| compound | space group | functional | bulk over shear modulus | longitudinal sound speed [km/s] | transverse sound speed [km/s] | mean sound speed [km/s] | Debye temperature [K] | minimum lattice thermal conductivity [W/(m K)] |
|---|---|---|---|---|---|---|---|---|
| IrSnGaS2 | Cm | DFT (r2SCAN) | 1.84 | 4.89 | 2.75 | 3.06 | 335 | 0.79 |